{"compound": "Al21 Pd8", "space_group": "I4₁/a, No. 88", "method": "RPBE//rev-vdW-DF2", "remark": "counts from a falsely ferromagnetic state of an element", "ΔHf(298 K), harmonic approximation [eV/atom]": -0.534}
{"compound": "B2 Nb3", "space_group": "P4/mbm, No. 127", "method": "optB88-vdW//rev-vdW-DF2", "remark": "not checked against measurements", "ΔHf(298 K), harmonic approximation [eV/atom]": -0.636}
{"compound": "B20 CoSi", "method": "optB88-vdW//rev-vdW-DF2", "ΔHf(298 K), harmonic approximation [eV/atom]": -0.477}
{"compound": "O7 V4", "space_group": "P-1, No. 2", "method": "rev-vdW-DF2", "remark": "not checked against measurements; open d shells are described poorly without a U", "enthalpy of formation at 298 K from solid V and O₂ gas at 1 bar (harmonic approximation) [eV/atom]": -2.493}
{"compound": "tetragonal MoSi₂", "method": "RPBE//rev-vdW-DF2", "ΔHf(298 K), harmonic approximation [eV/atom]": -0.466}
{"compound": "P2 Ti1", "space_group": "Pnma, No. 62", "method": "rev-vdW-DF2", "remark": "not checked against measurements", "harmonic formation enthalpy at 298 K relative to solid Ti and black P [eV/atom]": -0.881}
{"compound": "FeB-type HfSi", "method": "RPBE//rev-vdW-DF2", "ΔHf(298 K), harmonic approximation [eV/atom]": -0.782}
{"compound": "Cl4 Mo1 O1", "space_group": "P-1, No. 2", "method": "RPBE//rev-vdW-DF2", "remark": "not checked against measurements; has imaginary modes", "formation enthalpy at 298 K in the harmonic approximation, referenced to solid Mo, O₂ gas at 1 bar and Cl₂ gas at 1 bar [eV/atom]": -0.998}
{"compound": "Al1 Cl3", "space_group": "C2/m, No. 12", "method": "optB88-vdW//rev-vdW-DF2", "remark": "not checked against measurements", "enthalpy of formation at 298 K from solid Al and Cl₂ gas at 1 bar (harmonic approximation) [eV/atom]": -1.784}
{"compound": "tetragonal HfH₂", "method": "r2SCAN+rVV10//rev-vdW-DF2", "remark": "not checked against measurements", "enthalpy of formation at 298 K from solid Hf and H₂ gas at 1 bar (harmonic approximation) [eV/atom]": -0.529}
{"compound": "MoOF4", "space_group": "P21/c", "method": "RPBE//rev-vdW-DF2", "remark": "not checked against measurements; has imaginary modes", "formation enthalpy at 298 K in the harmonic approximation, referenced to solid Mo, O₂ gas at 1 bar and F₂ gas at 1 bar [eV/atom]": -2.362}
{"compound": "Cl4 Ta1", "space_group": "C2/m, No. 12", "method": "rev-vdW-DF2", "remark": "not checked against measurements", "enthalpy of formation at 298 K from solid Ta and Cl₂ gas at 1 bar (harmonic approximation) [eV/atom]": -1.468}
{"compound": "Al3 Cu2", "space_group": "P-3m1, No. 164", "method": "rev-vdW-DF2", "ΔHf(298 K), harmonic approximation [eV/atom]": -0.167}
{"compound": "cubic Laves phase ScAl₂", "method": "optB88-vdW//rev-vdW-DF2", "ΔHf(298 K), harmonic approximation [eV/atom]": -0.504}
{"compound": "B2 Ta3", "space_group": "P4/mbm, No. 127", "method": "rev-vdW-DF2", "remark": "not checked against measurements", "ΔHf(298 K), harmonic approximation [eV/atom]": -0.691}
{"compound": "Pt2 Si1", "space_group": "I4/mmm, No. 139", "method": "rev-vdW-DF2", "ΔHf(298 K), harmonic approximation [eV/atom]": -0.668}
{"compound": "Hf7P4", "space_group": "C2/m", "method": "RPBE//rev-vdW-DF2", "remark": "not checked against measurements", "harmonic formation enthalpy at 298 K relative to solid Hf and black P [eV/atom]": -1.044}
{"compound": "TiO", "space_group": "P-62m", "method": "rev-vdW-DF2", "remark": "not checked against measurements", "enthalpy of formation at 298 K from solid Ti and O₂ gas at 1 bar (harmonic approximation) [eV/atom]": -2.745}
{"compound": "Rh2 Si1", "space_group": "Pnma, No. 62", "method": "RPBE//rev-vdW-DF2", "ΔHf(298 K), harmonic approximation [eV/atom]": -0.706}
{"compound": "Al9 Co2", "space_group": "P2₁/c, No. 14", "method": "optB88-vdW//rev-vdW-DF2", "ΔHf(298 K), harmonic approximation [eV/atom]": -0.349}
{"compound": "AlB2-type ScB2", "space_group": "P6/mmm", "method": "r2SCAN+rVV10//rev-vdW-DF2", "remark": "not checked against measurements; counts from a magnetic state of an element, which rev-vdW-DF2 finds nonmagnetic", "ΔHf(298 K), harmonic approximation [eV/atom]": -0.936}
{"compound": "P1 Zr2", "space_group": "Cmmm, No. 65", "method": "r2SCAN+rVV10//rev-vdW-DF2", "remark": "not checked against measurements", "harmonic formation enthalpy at 298 K relative to solid Zr and black P [eV/atom]": -1.220}
{"compound": "Pd5Al", "space_group": "Pnma", "method": "optB88-vdW//rev-vdW-DF2", "remark": "counts from a falsely ferromagnetic state of an element", "ΔHf(298 K), harmonic approximation [eV/atom]": -0.461}
{"compound": "Al3 Mo1", "space_group": "C2/m, No. 12", "method": "optB88-vdW//rev-vdW-DF2", "ΔHf(298 K), harmonic approximation [eV/atom]": -0.313}
{"compound": "Ti1 Zn16", "space_group": "Cmcm, No. 63", "method": "r2SCAN+rVV10//rev-vdW-DF2", "remark": "not checked against measurements", "ΔHf(298 K), harmonic approximation [eV/atom]": -0.069}
{"compound": "MoF5", "space_group": "C2/m", "method": "optB88-vdW//rev-vdW-DF2", "remark": "not checked against measurements; has imaginary modes; open d shells are described poorly without a U", "enthalpy of formation at 298 K from solid Mo and F₂ gas at 1 bar (harmonic approximation) [eV/atom]": -2.597}
{"compound": "antifluorite Rh₂P", "method": "r2SCAN+rVV10//rev-vdW-DF2", "remark": "not checked against measurements", "harmonic formation enthalpy at 298 K relative to solid Rh and black P [eV/atom]": -0.836}
{"compound": "Al4 Ni3", "space_group": "Ia-3d, No. 230", "method": "rev-vdW-DF2", "ΔHf(298 K), harmonic approximation [eV/atom]": -0.632}
{"compound": "B3 Ni4", "space_group": "Pnma, No. 62", "method": "r2SCAN+rVV10//rev-vdW-DF2", "remark": "not checked against measurements", "ΔHf(298 K), harmonic approximation [eV/atom]": -0.301}
{"compound": "Cl3 Zr1", "space_group": "P6₃/mcm, No. 193", "method": "rev-vdW-DF2", "remark": "not checked against measurements; has imaginary modes; open d shells are described poorly without a U", "enthalpy of formation at 298 K from solid Zr and Cl₂ gas at 1 bar (harmonic approximation) [eV/atom]": -1.913}
{"compound": "rutile RhO₂", "method": "optB88-vdW//rev-vdW-DF2", "remark": "not checked against measurements; open d shells are described poorly without a U", "enthalpy of formation at 298 K from solid Rh and O₂ gas at 1 bar (harmonic approximation) [eV/atom]": -1.000}
{"compound": "CdCl2-type NiI2", "space_group": "R-3m", "method": "rev-vdW-DF2", "remark": "not checked against measurements; open d shells are described poorly without a U", "enthalpy of formation at 298 K from solid Ni and I2 gas at 1 bar (harmonic approximation) [eV/atom]": -0.375}